DFT results

| crystal | case | functional | remark | free energy of activation ΔG_act (25 °C, max. rise from reactants or any prior minimum) [kJ/mol] |
|---|---|---|---|---|
| HF₂⁻-induced splitting of Si(OH)F₂-OSiH₃ (SiO₂ model cluster) at its Si–O bond under aqueous conditions | 2 extra explicit H2O, [etchant] = 1 M, associative alternative to the lowest pathway found | PBE0-D3(BJ)/SMD//B3LYP-D4 | this method missed its lab check | 44.1 |
| water-induced Si–Si bond scission in the Si(SiH₃)₂(OH)-SiH₃ cluster model of silicon in aqueous solution | 3 additional explicit water molecules, pure water, direct pathway without an adduct, not the lowest path found | PBE0-D3(BJ)/SMD//B3LYP-D4 | this method missed its lab check | 108.6 |